First-principles data

At the r2SCAN meta-GGA level, SrAgSi2 (Cmcm) (remark: metallic, and in good metals electrons carry most of the heat) shows a bulk over shear modulus of 1.45, a longitudinal sound speed of 5.21 km/s, a transverse sound speed of 3.12 km/s, a mean sound speed of 3.46 km/s, a Debye temperature of 372 K and a minimum lattice thermal conductivity of 0.83 W/(m K).
At the r2SCAN meta-GGA level, Mg14SnBi (Amm2) shows a nearest neighbours (Mg–Mg) of 3.13 Å, a nearest neighbours (Mg–Bi) of 3.15 Å and a nearest neighbours (Mg–Sn) of 3.16 Å.
At the r2SCAN meta-GGA level, Cu5As2 (Ibam) shows a plasma frequency of 4.78 eV, a rms Fermi velocity of 6.37 ×10⁵ m/s, a resistivity times mean free path of 14.3 ×10⁻¹⁶ Ω m², a lowest plasma frequency of 4.65 eV, a highest plasma frequency of 4.87 eV and a resistivity times mean free path along best axis of 13.4 ×10⁻¹⁶ Ω m².
At the r²SCAN+rVV10 level, KCaInTe3 (Cmcm) shows a quadrupole coupling size (Ca) of 1.74 MHz, a highest NQR line (Ca) of 0.373 MHz, a field gradient Vzz (In) of -9.95 ×10²¹ V/m², a field gradient's asymmetry (In) of 0.60, a quadrupole coupling size (In) of 186 MHz and a highest NQR line (In) of 30.0 MHz.